Computed values

PBEsol on HSE06 geometries run on zinc-blende SiGe (F-43m), Ni on Si's site, an ordered alloy, charge -1, spin 1/2, about Cs symmetry (remark: not the lowest state that a search found; not HSE06's ground state) finished: summed spin population Σρ(Ge) = 0.36 electrons, summed spin population Σρ(Ni) = 0.35 electrons, summed spin population Σρ(Si) = 0.28 electrons
PBEsol on HSE06 geometries run on diamond-cubic germanium, indium–vacancy pair, expt. lattice, Q = -2, S = 1/2, quasi-C2h local symmetry (remark: probably depends on the cell's size; sensitive to the k-mesh) finished: summed spin population Σρ(Ge) = 0.99 electrons, summed spin population Σρ(In) = 0.01 electrons
DD-PBE0 on HSE06 geometries run on rutile germania (P4₂/mnm), technetium substituting for germanium, +1 charge state, total spin 1, close to C2h (remark: the ground state is unsure) finished: summed spin population Σρ(Ge) = 0.06 electrons, summed spin population Σρ(O) = 0.37 electrons, summed spin population Σρ(Tc) = 1.57 electrons
DD-PBE0 on HSE06 geometries run on alpha-quartz SiO2 (P3221), Ge on Si's site next to interstitial Na, charge 0, spin 1/2, about C1 symmetry (remark: this charge is never the stable one) finished: summed spin population Σρ(Ge) = 0.53 electrons, summed spin population Σρ(Na) = 0.00 electrons, summed spin population Σρ(O) = 0.46 electrons, summed spin population Σρ(Si) = 0.01 electrons